DFT results

| Crystal | Space group | Case | Method | Result |
|---|---|---|---|---|
| Eu2CoSi3 | Fmmm, no. 69 | - | DFT-PBE | largest atomic moment 6.60 μB; magnetisation 1.23 T; size of the spin polarisation at Fermi level 63 % |
| ThOF2 | P21/m, no. 11 | gap: HSE06 | the Bethe-Salpeter equation (on r2SCAN's bands) | binding energy of the lowest singlet exciton by the Bethe-Salpeter equation 1.838 eV; height of the first bright exciton above the lowest singlet 51 meV; total oscillator strength of the first bright exciton 0.94 per nm³; best-polarised oscillator strength of the first bright exciton 2.8 per nm³; height of the lowest singlet exciton above the lowest triplet 71.0 meV |